Q: What does PBEsol ΔSCF on r2SCAN+rVV10 geometries give for a C atom (bonded to 2 H, O and C) of intact adsorbed SiMe3(OEt) on amorphous SiO$_2$ after drying, with 1.4 free OH/nm² and exposed, strained Si centers (adsorbed at a surface density of 0.69 × 10¹⁴ per cm²) (remark: its lab check passed, but had no case like this; one small patch, and a learned potential made the glass; the surface is metastable, as it has a lower form)?
A: The carbon 1s ionisation energy referred to the adsorbate-free surface's vacuum level after calibration against a single measured line is 292.86 eV.

Q: What does r2SCAN ΔSCF on r2SCAN+rVV10 geometries give for a C atom (bonded to 3 H, and to 3 Ru of the surface) of intact adsorbed CH3 on Ru(0001)-(2×2) with 0.25 ML of O in hcp sites (adsorbed at a surface density of 0.99 × 10¹⁴ per cm²)?
A: The C 1s XPS peak position on a Fermi-referenced binding-energy scale calibrated with one measured line is 283.85 eV.

Task: estimate the r2SCAN ΔSCF on r2SCAN+rVV10 geometries result for a C atom (in C4F4; bonded to 2 C, and to 3 Mo of the surface) of reacted hexafluorobutadiene (split into C4F4 (on Mo) and 2 × F (on Mo)) on uncovered (110) face of molybdenum (adsorbed at a surface density of 0.89 × 10¹⁴ per cm²) (remark: its lab check passed, but had no case like this; other products may be lower).
Answer: C 1s XPS peak position on a Fermi-referenced binding-energy scale calibrated with one measured line 283.61 eV

Task: estimate the r2SCAN ΔSCF on r2SCAN+rVV10 geometries result for a C atom (bonded to 3 H and C; one of 2 alike) of intact adsorbed tricarbonyl(2,3-dimethylbutadiene)ruthenium on hydroxylated monoclinic HfO2(-111), with 2.3 terminal OH and 2.3 bridging OH per nm² (coverage 0.76 per nm²) (remark: its lab check passed, but had no case like this).
Answer: carbon 1s ionisation energy referred to the adsorbate-free surface's vacuum level after calibration against a single measured line 290.29 eV